ωB97M-V//PBE0-D3(BJ) gives the gas-phase reaction InMe2F → InMeF + Me (remark: not checked against measurements) a bond dissociation enthalpy at 298 K of 265.6 kJ/mol, a Gibbs energy of reaction at 298 K and 1 bar of 220 kJ/mol, a Gibbs energy of reaction at 500 K and 1 bar of 188 kJ/mol and a Gibbs energy of reaction at 700 K and 1 bar of 155 kJ/mol. CCSD(T)//PBE0-D3(BJ) predicts that the gas-phase reaction GeCl3(NH2) → GeCl2(NH2) + Cl has a bond dissociation enthalpy at 298 K of 378.3 kJ/mol.